Calculated properties

- amorphous Ga2O3, O atom (bonded to 3 Ga at 1.85 to 2.16 Å), defect-free, quenched sample 1: r²SCAN with semicore states (remark: such values missed their lab check; a learned potential made the glass) C_Q (e²qQ/h) of ¹⁷O -4.77 MHz
- Hf0.5Zr0.5O2 (polar orthorhombic Pca2₁) doped with Nd on 18.8% of the cation sublattice and charge-balanced by vacancies on 4.69% of O sites, stress-free, Hf13Zr13Nd6O61 SQS supercell, one configuration: r²SCAN+rVV10 (remark: not checked against measurements; the polar phase is strongly distorted; 4f levels left out) calculated band gap Eg (counting any defect levels) 4.06 eV